Computed values

Q: What does PBEsol+DMFT give for YCu2O4 (space group I41/a, tetragonal)?
A: The theoretical band gap is 0.00 eV.

Task: estimate the PBEsol+DMFT result for Gd6CoTe2 (space group P-62m, hexagonal) (remark: 4f levels left out).
Answer: theoretical band gap 0.00 eV

Task: estimate the HISS result for Y3PdNiCuSi3 (space group P-6, hexagonal) (under biaxial strain of -1.2% in the (0001) plane).
Answer: theoretical band gap 0.00 eV

Task: estimate the SOGGA result for Sr2MgCl6 (space group C2/m, monoclinic).
Answer: theoretical band gap 4.19 eV

Q: What does HSE06 give for Ir7Sn (space group Fm-3m, cubic) (at the lattice parameters of Pt7Sn)?
A: The theoretical band gap is 0.00 eV.

Task: estimate the rev-vdW-DF2 result for ordered BaSi0.25Ge0.75 (space group Cm, monoclinic) (+1.6% [010] uniaxial strain, lateral dimensions fixed).
Answer: theoretical band gap 0.00 eV

Q: What does DD-r2SCANH give for ordered AlP0.5As0.5 (space group Pmn21, orthorhombic) ([010] axis strained uniaxially by -1.2%)?
A: The theoretical band gap is 2.49 eV.

Q: What does HSE06 give for Ti4CoNi8Al3 (space group P4/mmm, tetragonal) (at 8 GPa)?
A: The theoretical band gap is 0.00 eV.

Task: estimate the PBEsol+DMFT result for FeSe4 (space group C2/m).
Answer: theoretical band gap 0.00 eV

Task: estimate the HLE16 result for ordered Mg0.5Zn0.5Te (space group Pmn21, orthorhombic) ([100] axis strained uniaxially by +2%).
Answer: theoretical band gap 2.48 eV

Q: What does WC give for V2CoNiSi2 (space group P-4m2, tetragonal)?
A: The theoretical band gap is 0.00 eV.

Task: estimate the r2SCAN result for Co9AgCu2 (space group P-1, triclinic) (under biaxial strain of -0.5% in the (001) plane).
Answer: theoretical band gap 0.00 eV